compound & space group & method & result \\
\hline
Mg$_2$MoO$_5$ & P$\bar{1}$ & r²SCAN & crystallographic density D$_x$ 4.36 g/cm³; formation energy with respect to competing phases 51 meV atom⁻¹; cohesive energy of the solid 5.47 eV/atom \\
CrVF$_8$ & P2$_1$ & r2SCAN+U+rVV10 & E$_{form}$ -2.87 eV/atom \\